Calculated properties

- RuCo5Cu2 (Immm), +4.5% shear strain between [001] and [100]: DFT-LDA net spin moment 0.97 μB/atom
- HfIrCuIn (F-43m): DFT (r2SCAN) calculated VBM–CBM gap 0.00 eV
- C16H11BrO (#14), at 2 GPa: HSE06+D3 unit-cell parameter a 8.808 Å, b 7.792 Å, lattice parameter c 16.90 Å, density 1.833 g cm⁻³, ⟨d_NN⟩ 1.174 Å, shortest H–neighbor distance in the first coordination shell 1.079 Å
- Tl2NbBr4I2 (#139): DFT (r2SCAN) density 5.772 g cm⁻³, ⟨d_NN⟩ 2.864 Å, unit-cell parameter a 7.394 Å, lattice parameter c 11.32 Å, average Tl-site bond length (12 nearest neighbors) 3.801 Å
- Ni9ZnSb2 (#123): SevenNet-0 (machine-learned potential) atomic volume 12.4 Å3/atom
- Cs2NaNbOF5 (I4mm): SevenNet-0 (machine-learned potential) minimum optical phonon frequency ω_min at the Γ point (imaginary modes negative) 64.44 cm-1
- Hf6SnBi2 (P-62m): DFT (PBEsol) minimum optical phonon frequency ω_min at the Γ point (imaginary modes negative) 52.10 cm-1
- FeIr4Mg3 (#123): DFT (r2SCAN) transverse sound velocity v_t of the polycrystalline aggregate 2.640 km s⁻¹, Debye temperature (elastic) 360.7 K
- Fe2AuPdNi4 (P4/mmm): DFT (PBEsol) density 11.16 g cm⁻³, ⟨d_NN⟩ 2.555 Å, unit-cell parameter a 3.680 Å, lattice parameter c 7.138 Å, average Au-site bond length (12 nearest neighbors) 2.588 Å
- Zr2PdCu (#123): PET-OMAD-S (machine-learned potential) minimum optical phonon frequency ω_min at the Γ point (imaginary modes negative) 98.88 cm-1
- V4Cd5O12 (#15), on the lattice of V4Mn5O12: r2SCAN+rVV10 net spin moment 0.29 μB/atom
- LiSr2CuO4 (#123): vdW-DF2 B_0 88 GPa
- LiGaMn2O6 (#146), spins alternating (0001) planes: WC (remark: doubtful: it includes the strain energy of another functional's geometry) energy relative to the FM-initialized state -8.08 meV per Mn atom
- Hf8V (I4/mmm): PET-OMat-S (machine-learned potential) formation energy from the elements 0.17 eV per atom
- NiPd5Cd2 (I4/mmm): DFT (PBEsol) formation energy from the elements -0.17 eV per atom
- Y2PdMn3Ga4 (#115): DFT (r2SCAN) calculated VBM–CBM gap 0.00 eV